Calculated properties

GaInY₂O₆ (P6̄m2) by WC -> electron effective mass 0.37 m_e
Mg2SSe (Cm) by MACE-MPA-0 (machine-learned potential) -> volume per atom 25.2 Å³ per atom
Pb2ZrTiO6 (P4/mmm), at 6 GPa by PBE -> volumetric strain -3.400 %
Sn3SeTe2 (I4/mmm), +5.4% shear strain between [001] and [100] by PBEsol -> calculated VBM–CBM gap 0.00 eV
Al₂YLaO₆ (P4/mmm) by PBE -> heat of formation -3.26 eV atom⁻¹
NaKO (F4̄3m), pressurized to 10 GPa by PBE -> volume per atom 15.6 Å³ per atom
L11 NiCu (R-3m) by PBEsol -> average band velocity magnitude at EF 3.601 10⁵ m/s
hexagonal WO3 (P6/mmm) by PBE (remark: doubtful: it includes the strain energy of another functional's geometry) -> heat of formation -2.22 eV atom⁻¹; vs lab value: WO3 (P21/c): formation enthalpy -200.84 kcal/mol (298 K, yellow form)
CrPtS4 (P2/m) by vdW-DF-cx (remark: doubtful: it includes the strain energy of another functional's geometry) -> heat of formation -0.62 eV atom⁻¹
MgAg₂GeS₄ (Ama2) by PBEsol -> density 4.201 g/cm³, average nearest-neighbor distance 2.321 Å, unit-cell edge length a 8.041 Å, unit-cell parameter b 7.971 Å, lattice parameter c 10.88 Å
Hg2Sn2S2TeSe (Pmm2) by PBEsol (remark: doubtful: it includes the strain energy of another functional's geometry) -> heat of formation -0.23 eV atom⁻¹
InSc₅N₆ (Cmmm), biaxial ε∥ = +0.75%, (100) plane by PBE -> calculated VBM–CBM gap 0.39 eV
Ti₂MgO₄ spinel (Fd3̄m), -2.4% (001) biaxial strain, out-of-plane dimension fixed by r2SCAN -> average nearest-neighbor distance 1.940 Å, shortest Ti–neighbor distance in the first coordination shell 2.022 Å, distance from Ti to its farthest first-shell neighbor 2.027 Å
NaKBr₂ (P3̄m1) by LDA -> electron effective mass 0.33 m_e
Al₃CuNiCo (Amm2), sheared by +4.5% between the [100] and [001] axes by PET-MAD-S 1.6 (machine-learned potential) -> strain energy per atom 9.720 meV/atom, shearing stress 5.796 GPa
ZnCuMg (Imma), +1% axial strain in the [100] direction by SevenNet-0 (machine-learned potential) -> volume per atom 15.4 Å³ per atom
Al₄C₂Sn (R3m), pressurized to 8 GPa by r2SCAN+rVV10 -> electronic density of states near the Fermi level (within about 0.2 eV) 0.218 states/eV per atom
InCo₆ScN₂ (P4/mmm), biaxial ε∥ = -3%, (001) plane by PBEsol -> out-of-plane strain ε⊥ for the (001) orientation 2.533 %
ZnHgCdS₃ (P3m1) by r2SCAN -> unit-cell edge length a 4.039 Å, lattice parameter c 20.07 Å, density 5.560 g/cm³, average nearest-neighbor distance 2.442 Å
LiSb₂NbO₆ (P4mm) by PBE -> electron effective mass 0.59 m_e
Al₂Cu₃Ag₃ (R3̄m) by PET-OMat-S (machine-learned potential) -> heat of formation -0.05 eV atom⁻¹
CoMnTe₂ (Pmma), biaxial ε∥ = -3%, (001) plane by SevenNet-l3i5 (machine-learned potential) -> volume per atom 17.1 Å³ per atom
Al₄N₂PAs (Imm2) by PBE+D3(BJ) (remark: doubtful) -> electronic density of states near the Fermi level (within about 0.2 eV) 0.026 states/eV per atom
YScAlN3 (Imm2) by r2SCAN -> volume per atom 11.6 Å³ per atom